[r²SCAN] (20-1) ordered Hf2.5Zr1.5N surface (No. 12) (remark: on (20−1), next to Hf, at a higher saddle than the lowest, with the bond at 1.13 Å): r2SCAN saddle-point energy for H2O dissociation = -0.975 eV
[r²SCAN] (011) La5RhSb2 surface (No. 62) (remark: on (011), O next to La, H to La and Rh, at a higher saddle than the lowest, with the bond at 1.19 Å): r2SCAN saddle-point energy for H2O dissociation = -0.772 eV
[r²SCAN] (100) YFe4Al8 surface (No. 139) (remark: on the YAl4 side of (100), nearest to Al and Y, at a higher saddle than the lowest, with the bond at 1.45 Å): r2SCAN saddle-point energy for H2O dissociation = -0.02 eV